First-principles data

formula & symmetry & experiment & method & remark & result \\
\hline
NiSe2O5 & C2/c & - & r2SCAN+U+rVV10 shifted to the HSE06 gap & - & n$_∞$ 2.02; ε$_∞$ 4.09; n(589 nm) 2.08; Δn (long-wavelength limit) 0.077; birefringence at a wavelength of 589 nm 0.085; constringence 25 \\
ULa$_2$Ba$_3$As$_6$ & C2/m, No. 12 & - & r2SCAN+rVV10 shifted to the HSE06 gap & - & calculated offset of the absorption onset above the band gap 0.12 eV; direct absorption edge (α = 10 μm⁻¹) 1.46 eV; absorption coefficient at 589 nm from direct transitions 42 per μm; theoretical maximum power conversion efficiency of a 0.5 μm thick solar cell from direct absorption 28.2 % \\
FeTiSi$_2$ & Pbam, No. 55 & - & DFT-r2SCAN & - & color coordinate L* 75; a* (CIELAB colour) 1; b* 2; C* 2 \\
V6CoAs & Pm-3 & - & DFT-r2SCAN & - & E$_f$ -0.28 eV atom⁻¹ \\
PmRhTeO6 & P-31c & - & DFT-r2SCAN & - & V$_{zz}$ at the Rh nucleus -1.47 ×10²¹ V/m²; electric field gradient asymmetry η at the rhodium nucleus 0.00; V$_{zz}$ at the Te nucleus 5.11 ×10²¹ V/m²; electric field gradient asymmetry η at the tellurium nucleus 0.00; V$_{zz}$ at the O nucleus -10.7 ×10²¹ V/m²; electric field gradient asymmetry η at the oxygen nucleus 0.76 \\
KDyC$_2$O$_6$ & C2/c, No. 15 & - & DFT-r2SCAN & - & 11 component of the elastic stiffness tensor in Voigt notation 101 GPa; 12 component of the elastic stiffness tensor in Voigt notation 96.6 GPa; 13 component of the elastic stiffness tensor in Voigt notation 31.3 GPa; 22 component of the elastic stiffness tensor in Voigt notation 148 GPa; 23 component of the elastic stiffness tensor in Voigt notation 13.2 GPa; 33 component of the elastic stiffness tensor in Voigt notation 84.7 GPa \\
In$_3$Ir$_2$ & P$\bar{3}$m1, No. 164 & - & DFT-r2SCAN & metallic, and in good metals electrons carry most of the heat & electronic part of the thermal conductivity at room temperature derived from the electrical resistivity via the W–F law 42 W m-1 K-1; bulk/shear modulus ratio 2.77; compressional wave velocity 4.22 km/s; transverse elastic wave velocity v$_t$ 2.08 km/s; mean sound velocity v$_m$ 2.34 km/s; T$_D$ 259 K; κ$_L$,min 0.65 W m-1 K-1 \\
AlGaZn$_3$ & P6$_3$mc, No. 186 & - & DFT-r2SCAN & - & volume-normalised absorption cross-section of a small spherical particle in water over 400–700 nm 3.0 μm²/μm³; volume-normalised absorption cross-section of a small spherical particle in water over 700–1350 nm 0.74 μm²/μm³ \\
RhLaO$_3$ & Imma, No. 74 & RhLaO3 (Pnma): band gap = 1.35 eV, band gap = 1.6 eV & DFT-HSE06 & - & calculated minimum direct band gap 2.08 eV; calculated E$_g$ (with SOC) 2.08 eV \\
Zn$_4$ZrSc$_3$ & P4/mmm, No. 123 & - & DFT-r2SCAN & - & shear modulus μ 50.2 GPa; Young's modulus of elasticity 127 GPa; transverse contraction ratio 0.26; density 5.49 g/cm3; bulk modulus 89.1 GPa; universal elastic anisotropy index 1.5 \\
RbGdMgSe3 & Cmcm & - & r2SCAN+rVV10 & - & valence-band separation E$_{v1}$ − E$_{v2}$ within the VBM spin channel 0.00 eV \\
CsGd2CuTe4 & C2/m & - & r2SCAN+rVV10 & - & E$_f$ -1.36 eV atom⁻¹ \\
AlGaMg$_6$ & P4/mmm, No. 123 & - & DFT-r2SCAN & - & 11 component of the elastic stiffness tensor in Voigt notation 75.5 GPa; 12 component of the elastic stiffness tensor in Voigt notation 34.8 GPa; 13 component of the elastic stiffness tensor in Voigt notation 33.2 GPa; 33 component of the elastic stiffness tensor in Voigt notation 76.7 GPa; 44 component of the elastic stiffness tensor in Voigt notation 29.6 GPa; 66 component of the elastic stiffness tensor in Voigt notation 30.5 GPa \\
TlIBr$_2$ & R$\bar{3}$m, No. 166 & - & r2SCAN+rVV10 & - & m$_e$* (∥ ab) 1.3 m0; electron mass parallel to the c-axis 0.28 m0 \\
FeCr$_4$Ti$_9$ & P6$_3$/mmc, No. 194 & - & DFT-r2SCAN & - & E$_f$ 0.05 eV atom⁻¹ \\
HfU$_2$Rb$_3$Te$_6$ & C2/m, No. 12 & - & r2SCAN+rVV10 & - & Hf–Te nearest-neighbor distance 2.95 Å; U–Te nearest-neighbor distance 3.16 Å; Rb–Te nearest-neighbor distance 3.55 Å \\
AlTlBr$_4$ & P2/c, No. 13 & - & r2SCAN+rVV10 shifted to the HSE06 gap & - & refractive index at 589 nm at 30° to the c axis 1.91; refractive index for 589 nm light polarised parallel to the b-axis 1.94; refractive index at 589 nm for light polarized at 14° to a 1.95 \\
Ag$_3$PdBa$_2$Sb$_4$ & P$\bar{4}$m2, No. 115 & - & r2SCAN+rVV10 & - & color coordinate L* 67; a* (CIELAB colour) -1; b* -7; C* 7 \\
Rh$_{12}$NiMn$_3$ & P4/mmm, No. 123 & - & DFT-r2SCAN & - & net spin moment 0.06 μB per atom \\
NpCa$_2$NaO$_6$ & R3, No. 146 & - & r2SCAN + SOC & - & VB spin splitting 48 meV; valence-band spin-splitting coefficient α 0.23 eV Å; conduction-band spin splitting Δ$_c$ 32 meV \\
Tl4SeI2 & Pbam & - & r2SCAN+rVV10 & - & V/N 37.9 Å^3/atom \\
AgMnPuO6 & P-31c & - & r2SCAN+U & - & number of electrons in occupied 5f states per Pu atom 4.7; Pu 5f-band center vs. VBM (occupied states) -3.04 eV; number of electrons in occupied 2p states per O atom 4.6; O 2p-band center vs. VBM (occupied states) -3.83 eV \\
MnPb$_2$NaCl$_8$ & P2/m, No. 10 & - & r2SCAN+U+rVV10 & - & electronic density of states at the Fermi level N(E$_F$) 0.20 per eV per atom \\
Pd$_2$MgSrGe$_2$ & P$\bar{3}$m1, No. 164 & - & DFT-r2SCAN & - & Sr 4d projected DOS at the Fermi level (states/eV per Sr atom) 0.43; Pd 4d projected DOS at the Fermi level (states/eV per Pd atom) 0.24; Ge 4s projected DOS at the Fermi level (states/eV per Ge atom) 0.032; Ge 4p projected DOS at the Fermi level (states/eV per Ge atom) 0.59 \\
ZrPS & P4/nmm & - & DFT-r2SCAN & - & absorptive part of the interband relative permittivity at 0.5 eV 18; absorptive part of the interband relative permittivity at 0.75 eV 8.4; absorptive part of the interband relative permittivity at 1 eV 9.3; absorptive part of the interband relative permittivity at 1.25 eV 12; absorptive part of the interband relative permittivity at 1.5 eV 14; absorptive part of the interband relative permittivity at 2 eV 11 \\
Ga$_2$Ni$_2$Ce$_3$ & Pbcm, No. 57 & - & DFT-r2SCAN & - & calculated energy band gap 0.00 eV \\
Sc3Mg3PdPt2 & P-62m & - & DFT-r2SCAN & - & number of electrons in occupied 3d states per Sc atom 1.8; occupied Sc 3d band centre relative to E$_F$ -2.17 eV; number of electrons in occupied 4d states per Pd atom 9.6; occupied Pd 4d band centre relative to E$_F$ -3.68 eV; number of electrons in occupied 5d states per Pt atom 9.2; occupied Pt 5d band centre relative to E$_F$ -3.67 eV \\
TbOs$_{2}$Si$_{2}$ & I4/mmm, No. 139 & - & DFT-r2SCAN & - & bare intraband plasma frequency ħω_p 4.84 eV; lowest bare plasma energy over all polarisations 4.36 eV; lowest plasmon energy 20.88 eV; solar energy absorption of an opaque layer 47 %; luminous transmittance T$_{lum}$ for a 10 nm thin film 44 %; hyperbolic bandwidth 0.00 eV \\
Bi$_2$Se$_3$ & P2$_1$/m, No. 11 & Bi2Se3 (tetradymite, R-3m): band gap = 0.27 eV (298 K) & DFT-HSE06 & - & calculated minimum direct band gap 1.21 eV; calculated E$_g$ (with SOC) 0.61 eV; calculated smallest direct gap including spin–orbit coupling (SOC) 0.63 eV \\
AlMoGe & P3$_2$12, No. 153 & - & DFT-r2SCAN & - & average interband dielectric loss factor ε″ over the 800–2500 nm band 15 \\
HgCaK$_2$Cl$_6$ & R3, No. 146 & - & r2SCAN + SOC & - & VB spin splitting 0.00 meV; conduction-band spin splitting Δ$_c$ 0.00 meV \\
VAt$_2$ & P$\bar{3}$m1, No. 164 & - & DFT-HSE06 & - & calculated energy band gap 3.37 eV \\